[r²SCAN, with independent particles] monoclinic Mo2As3P (Cm, monoclinic), gap: HSE06: thickness for an optical density of 3 at 193 nm = 35 nm, film's refractive index n at 193 nm = 1.73, film's extinction coefficient k at 193 nm = 3.00
[r2SCAN meta-GGA] hexagonal Rh2YSi (P63/mmc, hexagonal), (11-24) surface: work function = 3.94 eV
[r2SCAN meta-GGA] tetragonal Zr2Ca3O7 (I4/mmm, tetragonal), (110) surface: ionization energy = 5.90 eV
[r2SCAN meta-GGA] YIr2B2 (Fddd): net moment = 0.00 μB/atom
[r2SCAN meta-GGA] orthorhombic CuPd2Zr (Pmmn, orthorhombic): bulk modulus = 169 GPa
[r2SCAN meta-GGA] Ta4GaC3 (P63/mmc): volume = 12.7 Å³/atom
[r²SCAN+rVV10] monoclinic TiCs2Se4 (C2/m, monoclinic): net moment = 0.00 μB/atom
[r²SCAN+rVV10] sulvanite Cu3NbSe4 (P-43m): energy of formation = -0.58 eV/atom
[the Wannier-Mott model (on r²SCAN's masses and permittivity)] tetragonal germanium ditelluride (I-42d, tetragonal): binding energy of the exciton by the Wannier-Mott model = 0.0229 eV, radius of the exciton by the Wannier-Mott model = 28.8 Å
[a fit to the RPA's screening (on r²SCAN's bands)] brownmillerite-type C2A: inverse range of the screening = 1.44 Å⁻¹
[r2SCAN meta-GGA] double perovskite OsLa2LiO6: free path beyond which half of the heat is carried at 300 K by the Boltzmann equation in r2SCAN = 38.2 nm, share of the heat-carrying phonons' scattering that is by four-phonon collisions at 300 K by the Boltzmann equation in r2SCAN = 5.0 %
[r²SCAN+DMFT at 600 K with a fixed double counting] hexagonal Ni2Co3Y (P6/mmm, hexagonal): resistivity's change with a tenth of the assumed scattering rate = 49 %
[optB86b-vdW] NOBr (Pnma): density = 2.96 g/cm³, energy above competing phases = 166 meV/atom
[r2SCAN meta-GGA] O3-VNaO2: bulk modulus = 128 GPa
[HSE06 with spin-orbit coupling] sulvanite copper niobium sulfide (P-43m, cubic): share of the conduction edge's spins on one axis in HSE06 = 50 %, spin splitting at the conduction edge in HSE06 = 0.000 meV, band gap with spin-orbit coupling in HSE06 = 2.60 eV, spin splitting at the valence edge in HSE06 = 0.000 meV, split-off energy of the valence edge in HSE06 = 0.036 eV, linear coefficient of the valence edge's spin splitting in HSE06 = 0.00 eV Å
[r2SCAN meta-GGA] monoclinic Zn3MgO4 (Cm, monoclinic): lattice thermal conductivity along a at 300 K by the Boltzmann equation in r2SCAN = 26.64 W/(m K), lattice thermal conductivity along b at 300 K by the Boltzmann equation in r2SCAN = 31.93 W/(m K), lattice thermal conductivity along c at 300 K by the Boltzmann equation in r2SCAN = 26.33 W/(m K), free path beyond which half of the heat is carried at 300 K by the Boltzmann equation in r2SCAN = 117.6 nm, mean lattice thermal conductivity with one isotope of each element at 300 K by the Boltzmann equation in r2SCAN = 30.51 W/(m K), share of the heat-carrying phonons' scattering that is by four-phonon collisions at 300 K by the Boltzmann equation in r2SCAN = 8.4 %